| crystal | space group | case | method | remark | energy relative to the most stable mid-terrace site [eV] |
|---|---|---|---|---|---|
| Ru | P6₃/mmc | atomic phosphorus adsorbed on the (0001) surface, phosphorus bonded to 3 terrace ruthenium atoms in an fcc hollow in the middle of the terrace, one adsorbate per 8.1 Å of step, for the close-packed B step with a triangular microfacet on unreconstructed vicinal (011̄9), terraces of mean width 10.5 Å separated by alternating A and B steps | PBEsol | not checked against measurements; on a coarse k-mesh; may be a saddle | 0.31 |